DFT results

r2SCAN+rVV10 gives the TiSi (010) surface (Cmmm) (film thickness 4.2 Å) a work function of 3.69 eV.
PBEsol predicts that the (010) surface of CoNiGeSi (P21/m) (6.5 Å film) has a work function of 4.71 eV.